Computed values

With r2SCAN, we obtain for Hf$_{2}$TiRu$_{3}$ (P4/mmm) (remark: metallic, and in good metals electrons carry most of the heat) a B/G of 1.98, a longitudinal sound velocity of 5.42 km s⁻¹, a shear sound velocity of 2.98 km s⁻¹, an average sound speed v$_{avg}$ of 3.32 km s⁻¹, a Debye temp. of 391 K and an amorphous limit of the lattice thermal conductivity of 0.99 W/mK. Calculations on Hf$_{3}$AuC$_{2}$ (P6$_{3}$/mmc) with r2SCAN (remark: metallic, and in good metals electrons carry most of the heat) yield a B/G of 2.18, a longitudinal sound velocity of 4.61 km s⁻¹, a shear sound velocity of 2.46 km s⁻¹, an average sound speed v$_{avg}$ of 2.74 km s⁻¹, a Debye temp. of 330 K and an amorphous limit of the lattice thermal conductivity of 0.87 W/mK.